bond scission of adsorbed MoO2Br that gives MoO2* and Br* on molybdenum (111)
functional: RPBE//rev-vdW-DF2
remark: this method puts whole depositions too far uphill
reaction energy with each species adsorbed separately: -0.15 eV

amorphous Al2O3 film surface with an areal OH density of 7.2/nm², reaction OH* + OctPO3H2 → C8H18O3P* + H2O (OctPO3H2 = octylphosphonic acid), slab cell with a surface area of 2.22 nm²
functional: optB88-vdW//r2SCAN+rVV10
remark: not checked against measurements; one patch of a glass that a learned potential made; the path is probably at a poor site; the slab has a lower form
ΔE_r for non-interacting reactants going to non-interacting products, with the surface annealed: -1.48 eV

amorphous SiO2 with 4.1 F per nm², reaction Ru(tmm)(CO)3 → Ru(tmm)(CO)2* + CO (Ru(tmm)(CO)3 = tricarbonyl(trimethylenemethane)ruthenium), 1.45 nm² cell
functional: r2SCAN+rVV10
remark: not checked against measurements; one patch of a glass that a learned potential made; the slab has a lower form
ΔE_rxn (separated reactants → adsorbed products): 1.16 eV
net reaction energy with reactants and products at infinite separation: 1.31 eV
by-product desorption energy: 0.16 eV

the reaction Ru(dmpd)* + O* → Ru(CH3C(CH)CHC(CH2)CH3)* + OH* on Ru(10-15), dmpd: 2,4-dimethylpentadienyl
functional: rev-vdW-DF2
remark: this method puts whole depositions too far uphill
reaction energy with each species adsorbed separately: -0.08 eV

bond scission of adsorbed IrHCl2 that gives IrCl2* and H* on iridium (111)
functional: optB88-vdW//rev-vdW-DF2
remark: this method puts whole depositions too far uphill; a bond is so stretched that an adsorbate may be little more than its pieces
reaction energy with each species adsorbed separately: 0.10 eV

*CNC(CH3)NC → *CNC(CH2)NC + *H on Rh(111) predosed with oxygen to 9.9 atoms nm⁻², lateral cell area: 1.01 nm²
functional: r2SCAN+rVV10//rev-vdW-DF2
remark: not checked against measurements; the layer rearranges into a higher form than its reference, and a lower one may exist; the search may have missed a lower arrangement of the layer; the slab's lower magnetic state isn't used
reaction energy with each species adsorbed separately: 1.24 eV

bare Cu(111), reaction Ru(EtCp)2 → C14H17Ru* + H* (by C-H scission; Ru(EtCp)2 = bis(ethylcyclopentadienyl)ruthenium) at a full inhibitor layer of butanethiol (bound by BuSH → C4H9S* + ½ H2; 6.1 per nm²), less one molecule per cell,, 1.48 nm² cell
functional: r2SCAN+rVV10
remark: not checked against measurements
ΔE_rxn (separated reactants → adsorbed products): 1.00 eV

Ti(NH)Br3(a) → TiNBr3(a) + H(a) on TiN(100)-N/Ti
functional: r2SCAN+rVV10//rev-vdW-DF2
remark: this method puts whole depositions too far uphill
reaction energy with each species adsorbed separately: 0.86 eV

W(110) with 0.9×10¹⁴ cm⁻² Cl adsorbed on the terrace, etch step *WOCl + *Cl → WOCl2(g) (the W is an adatom, and takes Cl from the terrace), A = 1.13 nm² per surface cell
functional: rev-vdW-DF2//r2SCAN+rVV10
remark: not checked against measurements; the open-shell product is less sure
reaction energy to the separated products: 6.10 eV
E_des of the gaseous product: 5.09 eV
negative of the adsorption energy of the gaseous product in its most stable adsorbed form found: 5.18 eV

CCHCHCHCC* dissociation to CHCHCHCC* + C* on β-Mo2N(001) (Mo/N termination)
functional: RPBE//rev-vdW-DF2
remark: not checked against measurements
reaction energy with each species adsorbed separately: -0.43 eV